We ran r2SCAN on N on Te's site in ZnTe (F-43m) (charge -1) and found that its d(N–Zn) for the 4 closest Zn atoms is 1.99 angstrom and its harmonic nitrogen–zinc stretch constant for the 4 closest zinc atoms is 6.6 eV/Å².